{"formula": "Zn₂CdHgS₃Se", "sg": "Amm2, no. 38", "xc": "DFT (LDA)", "remark": "doubtful: it includes the strain energy of another functional's geometry", "energy of mixing from Cd3HgS3Se and Zn3HgS3Se in the Amm2 structure [meV/atom]": 8.111}